First-principles data

MnSeTe (P3m1), two-dimensional (2D) nanosheet, 3 layers | SCAN+rVV10 (remark: doubtful) | work function φ: 4.86 eV
silver (Fm-3m), (311) face, 7.3 Å film | r2SCAN meta-GGA | work function φ: 4.14 eV [lab value: Ag (Fm-3m): work function = 4.52 eV]
Sc2PTe2, chlorine on the tellurium site (Cl_{Te}) in a sheet, 7.14% Cl | SG4 | work function φ: 5.33 eV
AuPd3 (I4/mmm), (100) face, 7.9 Å film | v2-sregTM | work function φ: 5.23 eV
Pd3Pt4Sb (I4/mmm), (100) face, 4.0 Å film | r2SCAN meta-GGA | work function φ: 5.23 eV
Al3Ga2Zn2 (C2/m), (100) face, 11.4 Å film | BLYP | work function φ: 3.67 eV
InGa4Al (C2/m), (010) surface, 9.6 Å film | DFT-LDA | work function φ: 4.43 eV
NiPt5Co4 (P4/mmm), (110) face, 5.7 Å film | r2SCAN meta-GGA | work function φ: 5.11 eV